Simulation summary

- InGa3Te2Se2 (space group P3m1), -1.6% biaxial strain in the (0001) plane: PBE+D3(BJ) lattice constant a 3.928 Å, lattice constant c 16.64 Å, density 5.503 g/cm³, mean distance to the nearest neighbour 2.569 Å, shortest distance from In to its first shell of neighbours 2.607 Å, longest distance from In to its first shell of neighbours 2.638 Å
- KInClBr (space group No. 99), biaxially strained by +2% in the (100) plane, cell otherwise fixed: DFT-PBEsol mean distance to the nearest neighbour 3.269 Å, shortest distance from In to its first shell of neighbours 3.332 Å, longest distance from In to its first shell of neighbours 4.099 Å